Within r2SCAN, InPdY2 in P4/mmm, no. 123 is found to have a principal EFG component V_zz at the Y site of 0.17 ×10²¹ V/m², an EFG asymmetry (Y) of 0.00, a principal EFG component V_zz at the Pd site of 1.53 ×10²¹ V/m², an EFG asymmetry (Pd) of 0.00, a magnitude of C_Q(Pd) of 24.4 MHz and a Pd NQR frequency ν_NQR (highest line) of 7.32 MHz.
Within r2SCAN, Pd4AuAl in Cmmm is found to have a principal EFG component V_zz at the Al site of -0.89 ×10²¹ V/m², an EFG asymmetry (Al) of 0.08, a magnitude of C_Q(Al) of 3.16 MHz and an Al NQR frequency ν_NQR (highest line) of 0.948 MHz.
Within r²SCAN+rVV10, CdIn2Se4 in P-42m is found to have a principal EFG component V_zz at the Cd site of 0.40 ×10²¹ V/m², an EFG asymmetry (Cd) of 0.00, a principal EFG component V_zz at the In site of 2.27 ×10²¹ V/m², an EFG asymmetry (In) of 0.51, a magnitude of C_Q(In) of 42.3 MHz and an In NQR frequency ν_NQR (highest line) of 6.91 MHz.
BaLaAl2Ge2 in P-3m1 was studied in r2SCAN, where its principal EFG component V_zz at the Ge site equals -1.40 ×10²¹ V/m², its EFG asymmetry (Ge) equals 0.00, its magnitude of C_Q(Ge) equals 6.62 MHz and its Ge NQR frequency ν_NQR (highest line) equals 1.10 MHz.
Within r2SCAN, Y4PSeS2 in P2/m, no. 10 is found to have a principal EFG component V_zz at the P site of -0.32 ×10²¹ V/m², an EFG asymmetry (P) of 0.42, a principal EFG component V_zz at the Se site of 1.45 ×10²¹ V/m² and an EFG asymmetry (Se) of 0.58.
Within r2SCAN, GaZn4Sc in P6/mmm, no. 191 is found to have a principal EFG component V_zz at the Sc site of -0.82 ×10²¹ V/m², an EFG asymmetry (Sc) of 0.00, a magnitude of C_Q(Sc) of 4.37 MHz, a Sc NQR frequency ν_NQR (highest line) of 0.936 MHz, a principal EFG component V_zz at the Zn site of 5.85 ×10²¹ V/m² and an EFG asymmetry (Zn) of 0.00.
Within r2SCAN, LaCa4Sr in P4/mmm, no. 123 is found to have a principal EFG component V_zz at the Sr site of -2.19 ×10²¹ V/m², an EFG asymmetry (Sr) of 0.00, a magnitude of C_Q(Sr) of 16.2 MHz, a Sr NQR frequency ν_NQR (highest line) of 2.69 MHz, a principal EFG component V_zz at the La site of 2.02 ×10²¹ V/m² and an EFG asymmetry (La) of 0.00.
Within r²SCAN+rVV10, CuC2O2N2H10Cl2 in P-1, no. 2 is found to have a principal EFG component V_zz at the N site of 10.7 ×10²¹ V/m², an EFG asymmetry (N) of 0.68, a magnitude of C_Q(N) of 5.27 MHz, a N NQR frequency ν_NQR (highest line) of 4.84 MHz, a principal EFG component V_zz at the Cu site of -11.0 ×10²¹ V/m² and an EFG asymmetry (Cu) of 0.18.